Computed values

harmonic transition-state theory on RPBE//rev-vdW-DF2 gives NH$_{2}$* + O* → NH* + OH* on Al-terminated RuAl(100) a log10 of the backward rate constant in s⁻¹ (300 °C, per site at unit coverages) of 12.5.

harmonic transition-state theory on r2SCAN+rVV10//rev-vdW-DF2 gives the reaction cyclo[CH2CH2CH2CH2CHCH]* → cyclo[CH2CH2CH2CHCHCH]* + H* on Si-terminated C49-TiSi2(021) (axes a < c < b) (remark: the same calculation in rev-vdW-DF2 missed its lab check on barriers; the surface itself rearranges) a log10 of the backward rate constant in s⁻¹ (300 °C, per site at unit coverages) of 5.0.

harmonic transition-state theory on optB88-vdW//rev-vdW-DF2 gives the reaction BBr3* → BBr2* + Br* on Mo(321) (remark: the same calculation in rev-vdW-DF2 missed its lab check on barriers; no saddle, as the path falls straight to the products; a reactant or product has no intact minimum; further bonds break past the saddle) a log10 of the backward rate constant in s⁻¹ (300 °C, per site at unit coverages) of 3.8.

harmonic transition-state theory on RPBE//rev-vdW-DF2 gives the step Ti(C$_{2}$H$_{5}$)Cl$_{3}$* + H* → TiCl$_{3}$* + C$_{2}$H$_{6}$* on the Al-terminated γ-TiAl(110) surface (remark: may include the slab's own magnetism; a much lower path may exist) a log10 of the backward rate constant in s⁻¹ (300 °C, per site at unit coverages) of -1.6.

harmonic transition-state theory on rev-vdW-DF2 gives SiI$_{3}$OC(CH$_{3}$)(CHC(CH$_{3}$)(O))* → acac* + SiI$_{3}$* on Co/Si-terminated CoSi(100) (acac: acetylacetonate) (remark: this method missed its lab check on barriers; only an estimate, as no saddle converged; further bonds break past the saddle) a log10 of the backward rate constant in s⁻¹ (300 °C, per site at unit coverages) of -2.7 and a log10 of the reaction probability per collision from the gas (300 °C) of 0.0.

harmonic transition-state theory on RPBE//rev-vdW-DF2 gives bond scission in CH$_{3}$Cl* yielding CH$_{3}$* + Cl* on hexagonal MoSi$_{2}$(10-11) terminated by Si atoms a log10 of the backward rate constant in s⁻¹ (300 °C, per site at unit coverages) of -10.9 and a log10 of the reaction probability per collision from the gas (300 °C) of -14.4.

harmonic transition-state theory on rev-vdW-DF2 predicts that SiClI_ad → SiCl_ad + I_ad on δ-Ni$_{2}$Si (100) (Ni-terminated, axes b < a < c) (remark: this method missed its lab check on barriers; the saddle has no imaginary mode on a rigid slab) has a log10 of the backward rate constant in s⁻¹ (300 °C, per site at unit coverages) of 6.7.

harmonic transition-state theory on RPBE//rev-vdW-DF2 gives the reaction Co(CH2CHCH2)* + H* → Co* + CH3CHCH2* on Al/Co-terminated CoAl(110) (remark: may include the slab's own magnetism; the program warned about an electronic state) a log10 of the backward rate constant in s⁻¹ (300 °C, per site at unit coverages) of 2.7.

harmonic transition-state theory on RPBE//rev-vdW-DF2 gives loss of one H atom from adsorbed SiHCl$_{3}$ to the surface, forming SiCl$_{3}$* and H*, on Si-terminated Mo$_{3}$Si(110) (remark: the saddle is mainly another motion than the bond's breaking) a log10 of the backward rate constant in s⁻¹ (300 °C, per site at unit coverages) of 7.2 and a log10 of the reaction probability per collision from the gas (300 °C) of -6.8.

harmonic transition-state theory on RPBE//rev-vdW-DF2 predicts that loss of one Cl atom from adsorbed SiCl$_{4}$ to the surface, forming SiCl$_{3}$* and Cl*, on Si-terminated CoSi$_{2}$(111) has a log10 of the backward rate constant in s⁻¹ (300 °C, per site at unit coverages) of -2.4 and a log10 of the reaction probability per collision from the gas (300 °C) of -17.9.

harmonic transition-state theory on optB88-vdW//rev-vdW-DF2 predicts that the reaction N(CH3)2* → CH3NCH2* + H* on Sc/Si-terminated ScSi(010) (axes c < a < b) (remark: the same calculation in rev-vdW-DF2 missed its lab check on barriers; the program warned about an electronic state) has a log10 of the backward rate constant in s⁻¹ (300 °C, per site at unit coverages) of 6.1.

harmonic transition-state theory on r2SCAN+rVV10//rev-vdW-DF2 gives the reaction H2* → 2 H* on Ru(0001) precovered with 1.9 dmbd per nm² (1.59 nm² cell, dmbd: 2,3-dimethylbutadiene) (remark: the same calculation in rev-vdW-DF2 missed its lab check on clean surfaces' barriers) a log10 of the backward rate constant in s⁻¹ (300 °C, per site at unit coverages) of 6.1 and a log10 of the reaction probability per collision from the gas (300 °C, if the layer doesn't block it) of 0.0.

harmonic transition-state theory on RPBE//rev-vdW-DF2 gives the reaction RhCl(PF3)2* + Si* → Rh(PF3)2* + SiCl* on Rh(211) (remark: the barrier may be far too high, as the path may not begin at the reactant's lowest pose; only an estimate, as no saddle converged; further bonds break past the saddle) a log10 of the backward rate constant in s⁻¹ (300 °C, per site at unit coverages) of -2.2.

harmonic transition-state theory on rev-vdW-DF2 gives the reaction Ta(CH3)3Cl2* + AlH3* → Ta(CH3)3Cl* + AlH3Cl* on Al-terminated Al3Ta(110) (remark: this method missed its lab check on barriers; a lower path, on which other bonds change too, may exist) a log10 of the backward rate constant in s⁻¹ (300 °C, per site at unit coverages) of -8.5.

harmonic transition-state theory on rev-vdW-DF2 predicts that the reaction Mo(NH)(CO)2* → Mo(CO)2* + NH* on Mo/N-terminated β-Mo2N(001) (remark: this method missed its lab check on barriers; the surface itself rearranges) has a log10 of the backward rate constant in s⁻¹ (300 °C, per site at unit coverages) of 2.7.

harmonic transition-state theory on RPBE//rev-vdW-DF2 gives dissociation of adsorbed WO(OH) into WO$_{2}$* and H* on Si-terminated t-WSi$_{2}$(112) (tetragonal) (remark: the surface itself rearranges) a log10 of the backward rate constant in s⁻¹ (300 °C, per site at unit coverages) of 1.1.

harmonic transition-state theory on rev-vdW-DF2 predicts that cyclo[CH(SiI$_{3}$)CHCHCHCH]* → cyclo[CH(SiI$_{2}$)CHCHCHCH]* + I* on the Si-terminated (10-12) surface of TaSi$_{2}$ (remark: this method missed its lab check on barriers; the surface itself rearranges) has a log10 of the backward rate constant in s⁻¹ (300 °C, per site at unit coverages) of -8.4.

harmonic transition-state theory on RPBE//rev-vdW-DF2 predicts that the reaction SiBrCl3* → SiBrCl2* + Cl* on Si-terminated NbSi2(10-12) has a log10 of the backward rate constant in s⁻¹ (300 °C, per site at unit coverages) of -0.2 and a log10 of the reaction probability per collision from the gas (300 °C) of -12.9.

harmonic transition-state theory on RPBE//rev-vdW-DF2 predicts that the reaction CuCl* → Cu* + Cl* on Al-terminated θ-CuAl2(001) precovered with 4.1 CH3 per nm² (1.46 nm² cell) (remark: the surface itself rearranges; an adsorbed atom has sunk below the surface; no saddle, as the path falls straight to the products) has a log10 of the backward rate constant in s⁻¹ (300 °C, per site at unit coverages) of 6.6.

harmonic transition-state theory on RPBE//rev-vdW-DF2 predicts that the decomposition of adsorbed SiH$_{3}$OCH(CH$_{2}$N(CH$_{3}$)$_{2}$)(CH$_{3}$) to adsorbed dmap and SiH$_{3}$ on silicon-terminated NiSi$_{2}$(111) (dmap: 1-dimethylamino-2-propoxide) (remark: it probably has a faster way to split) has a log10 of the backward rate constant in s⁻¹ (300 °C, per site at unit coverages) of -3.5 and a log10 of the reaction probability per collision from the gas (300 °C) of -17.9.

harmonic transition-state theory on RPBE//rev-vdW-DF2 gives the reaction Sc(Me-amd)3* → Sc(CH3NC(CH3)NCH2)(Me-amd)2* + H* on Al/Sc-terminated Al3Sc(111) (Me-amd: N,N'-dimethylacetamidinate) a log10 of the backward rate constant in s⁻¹ (300 °C, per site at unit coverages) of 3.9 and a log10 of the reaction probability per collision from the gas (300 °C) of -21.9.

harmonic transition-state theory on optB88-vdW//rev-vdW-DF2 gives H abstraction from AlH(N(CH$_{3}$)$_{3}$)* by the Ir(111) surface giving Al(N(CH$_{3}$)$_{3}$)* + H* (remark: the same calculation in rev-vdW-DF2 missed its lab check on barriers) a log10 of the backward rate constant in s⁻¹ (300 °C, per site at unit coverages) of 11.9.

harmonic transition-state theory on r2SCAN+rVV10//rev-vdW-DF2 predicts that the decomposition of adsorbed Al(acac)I to adsorbed Al(acac) and an adsorbed iodine atom on the Al/Rh-terminated (110) surface of RhAl (acac: acetylacetonate) (remark: the same calculation in rev-vdW-DF2 missed its lab check on barriers; an earlier saddle may be higher) has a log10 of the backward rate constant in s⁻¹ (300 °C, per site at unit coverages) of 9.5.